Within ωB97M-V/SMD//B3LYP-D4 with 12 explicit outer waters and a learned potential's vibrations, the aqueous conversion of [Pd(SO4)2(H2O)2]²⁻ (square planar, singlet, ligand bound by 2 sulfuryl O) to [Pd(SO4)2(H2O)]²⁻ (square planar, singlet, ligand bound by 3 sulfuryl O) (balanced by liquid water; ligand, in any protonation state: sulfate) (remark: not checked against measurements; unsure by about 10 kJ/mol) is found to have a standard Gibbs free energy change at 25 °C of 9.0 kJ mol⁻¹.